Calculations on a (001)-oriented Ni₃Ti₂ surface (space group Cmcm, No. 63) (6.4 Å thin film) with DFT-r2SCAN yield a work function of 4.2 eV.
Calculations on a (101̄0)-oriented CaHfN₂ surface (space group R3̄m, No. 166) (9.4 Å thin film) with r2SCAN+D3(BJ) yield a work function of 3.9 eV.
With DFT-PBEsol, we obtain for a (110)-oriented Co₃Zn surface (space group P4/mmm, No. 123) (3.6 Å thin film) a work function of 4.6 eV.
Calculations on the (110) surface of Ra2SrPtO6 (space group Fm-3m) (6.1 Å film) with mBEEF yield a work function of 4.2 eV.
With WC, we obtain for a (112̄0)-oriented AlBaPdZn surface (space group R3m, No. 160) (4.4 Å thin film) a work function of 3.1 eV.
With DFT-HSE06, we obtain for the (001) surface of Ni3Si4 (space group C2/m) (9.0 Å film) a work function of 4.4 eV.
With BEEF-vdW, we obtain for the (100) surface of PrCoGe (space group P4/nmm) (4.1 Å film) a work function of 3.4 eV.
Calculations on a (100)-oriented Nb₂Si surface (space group I4/mcm, No. 140) (6.1 Å thin film) with r2SCAN+SOC yield a work function of 3.6 eV.
With DFT (LDA), we obtain for a (100)-oriented AuCuSn surface (space group I4/mmm, No. 139) (6.1 Å thin film) (remark: doubtful: the k-mesh, or the interpolation on it, may be too coarse) a work function of 4.6 eV.
Calculations on the (10-10) surface of Sc3Ir2Co (space group P-3m1) (3.9 Å film) with HISS (remark: doubtful) yield a work function of 2.5 eV.
With DFT-PBEsol, we obtain for a (010)-oriented AuMgSr surface (space group Pnma, No. 62) (6.7 Å thin film) a work function of 3.1 eV.
Calculations on a (111)-oriented L12 Rh₃Ti surface (6.6 Å thin film) with DFT-r2SCAN yield a work function of 4.9 eV.